Calculated properties

DFT (r2SCAN) predicts that MgTiNi2Sb2 in I-42d has a mean phonon frequency ⟨ω⟩ for Mg atoms of 249 cm-1, a mean phonon frequency ⟨ω⟩ for Ti atoms of 228 cm-1, a mean phonon frequency ⟨ω⟩ for Ni atoms of 200 cm-1 and a mean phonon frequency ⟨ω⟩ for Sb atoms of 148 cm-1.

DFT (r2SCAN) gives tetragonal MgCr₅S₈ in #119 a mean phonon frequency ⟨ω⟩ for Mg atoms of 267 cm-1, a mean phonon frequency ⟨ω⟩ for Cr atoms of 222 cm-1 and a mean phonon frequency ⟨ω⟩ for S atoms of 266 cm-1.